Calculated properties

one lead atom on an unsupported 1T-HfSe2 monolayer with two selenium vacancies, one on each side, at the closest possible distance; r2SCAN+rVV10 (remark: not checked against measurements; may not be converged; the empty opening is metastable; leaving the opening costs more); out-of-plane migration barrier through the layer from the landing site: 0.39 eV
dimer-reconstructed Si0.5Ge0.5(100) bearing OH on Si and H on Ge in all dimers, in an alternating left-right pattern along the row, N atom (bonded to 2 C and Hf; one of 3 alike) of intact adsorbed Hf(NMe2)4, adsorbed at a surface density of 0.82 × 10¹⁴ per cm²; r2SCAN ΔSCF on r2SCAN+rVV10 geometries (remark: its lab check passed, but had no case like this; one random arrangement of the alloy; at best metastable, as a reacted form is lower); N 1s binding energy (referenced to the vacuum level of the adsorbate-free surface, calibrated to one measured line): 402.36 eV
rearranged form of amorphous HfO2 with F, then modified (O replaced by 2 F: 2.5 per nm²), recoil ejection of HfF4 from the surface, kick along the outward normal to the group HfF4 as a whole with ligands that it shared with its neighbours, which has 1 Hf-F, 1 Hf-O and 3 F-Hf bonds to the surface and whose Hf lies 1.86 Å below the highest atom, 1.19 nm² cell at 0 K, one trajectory after a recoil of 9.157 eV; r2SCAN molecular dynamics (remark: may be off, as the trajectory didn't conserve energy well; a learned potential made the glass); Δz of HfF4 at 20.04 fs: 0.51 Å; Δz of HfF4 at 44.04 fs: 1.02 Å; Δz of HfF4 at 74.04 fs: 1.51 Å; Δz of HfF4 at 116.04 fs: 2.03 Å; Δz of HfF4 at 167.04 fs: 2.52 Å; Δz of HfF4 at 224.04 fs: 3.01 Å
c-diindium trioxide, In-site Ga adjacent to In-site Si, charge +1, C1 symmetry, local vibrational mode: the 4th highest of 4 found about its light atoms; DFT (r2SCAN) (remark: its lab check passed, but had no case like this); harmonic frequency: 694 1/cm; harmonic wavenumber for ²⁸Si → ³⁰Si isotopic substitution at the Si atom of the defect: 690 1/cm
interstitial O close to the interfaces between SiO2 and both polar basal faces of 4H-SiC (model 3), 0.3 Å into the 4H-SiC from interface 1, the Si face, (0001), of 4H-SiC against SiO2, bonded to 2 Si at charge 0, bonded to 2 Si at charge -2; hybrid DFT (HSE06) (remark: one site in one model; a metastable level; the defect moves or rebonds away from this site; its depth differs with its charge; this method missed its lab check; includes rebonding); ΔQ (0/-1): 17.5 amu^½ Å
N2 on Rh(111) + 2.5 Me-amd/nm² precoverage, 1.57 nm² cell, Me-amd: N,N'-dimethylacetamidinate; rev-vdW-DF2 (remark: this method missed its lab check on clean surfaces; the clean surface's cell may differ in width); ΔΔE_ads vs. clean surface (positive = weaker binding): -0.06 eV
MgO in Fm-3m, Mn on Mg's site, charge +2, spin 3/2, about Oh symmetry, nucleus: Mn with 6 O at 1.93 Å, part of the defect and with the most spin; r2SCAN on HSE06 geometries (remark: transition-metal guests' couplings missed their lab check; the orbital term is left out, and may be large); isotropic part of the manganese-55 hyperfine interaction: -106 MHz; dipolar part T of the ⁵⁵Mn hyperfine interaction (A∥ = a_iso + 2T): 0.00 MHz
pristine (010) facet of Pnma NiSi (smallest lattice constant b), C atom (bonded to O and Co) of intact adsorbed CoCp(CO)2, adsorbed at a surface density of 0.89 × 10¹⁴ per cm²; RPBE ΔSCF on r2SCAN+rVV10 geometries (remark: its lab check passed, but had no case like this; the thin slab distorts; the surface is metastable, as it has a lower form; partly dissociated, with a bond stretched by over 18%); C 1s binding energy (referenced to the Fermi level, calibrated to one measured line): 285.71 eV
tetragonal ZrSiO4 (zirconium(IV) silicate) in I4_1/amd, tetragonal, O-site N, overall spin moment 1 μB when the defect charge is 0, 0 μB when it is -1; HISS; ΔQ (0/-1): 2.14 amu^½ Å; largest atom displacement on changing charge state, 0/-1: 0.15 Å
dissociation step *CCHCHCO → *CHCHC + *CO on the (111) facet of Pt; r2SCAN+rVV10//rev-vdW-DF2 (remark: not checked against measurements); surface reaction energy ΔE, each adsorbate in its own cell: -0.74 eV
hexagonal N6Ta5 in P6_3/mcm, hexagonal, N-site Ir; optB86b-vdW on r2SCAN geometries (remark: not checked against measurements); E_sol(Ir) vs. bulk Ir and N2: 4.54 eV
amorphous Al2O3 film between (111)-oriented platinum electrodes, O atom (bonded to 3 Al at 1.81 to 1.84 Å; 4.4 Å into the amorphous Al2O3 from the electrode's outer plane) in a stack; LAK ΔSCF on r2SCAN geometries (remark: atoms' shifts narrowly missed their lab check; one small model of the interface; the oxide's binding energies are probably too high); O 1s BE (vs. E_F, calibrated to one measured line): 531.07 eV
CdTe (cadmium(II) telluride), cadmium divacancy, lowest-energy structure taken separately for each charge; hybrid DFT (HSE06) (remark: the pair may not be bound; not checked against measurements); ε(2−/3−) − E_v: 1.37 eV; pressure dependence of the (-2/-3) level above E_V, d(E_T − E_V)/dP: -74 meV/GPa; pressure coefficient of the depth of the (-2/-3) charge transition level below the conduction band edge: 160 meV/GPa
cubic Ir (iridium) in Fm-3m, cubic, Sn randomly substituted for Ir, mean over directions with stationary atoms, 2.9 defects for every 100 sites of the host lattice; r2SCAN + Kubo-Greenwood on PBEsol geometries; ρ_0: 12.3 micro-ohm cm; specific residual resistivity of the defects ρ_0/c: 4.3 μΩ cm per % of sites
Ni2Si in Pnma, V migration by the vacancy mechanism, on Ni's site, paired with a vacancy of Ni, axes b < a < c, rich limits set by the pure elements or spontaneous vacancies, ignoring other compounds; RPBE on r2SCAN geometries (remark: the same calculation in r2SCAN missed its lab check; diffusion in real samples may be far faster); activation energy of diffusion with equilibrium vacancies, Ni-rich: 2.53 eV; activation energy of diffusion with equilibrium vacancies, Si-rich: 1.76 eV
cubic HfN (hafnium(III) nitride) in Fm-3m, cubic, one Ar atom captured by the N monovacancy, Ar coordinated by 6 Hf and 12 N; PBEsol on rescaled r2SCAN geometries (remark: not checked against measurements; the small cell strains the interstitial, raising its energy); ZPE-uncorrected E_bind(Ar_i–vacancy) with attraction taken as positive: 4.31 eV; energy released when the vacancy captures an interstitial Ar atom (positive if exothermic, with r²SCAN zero-point correction): 4.33 eV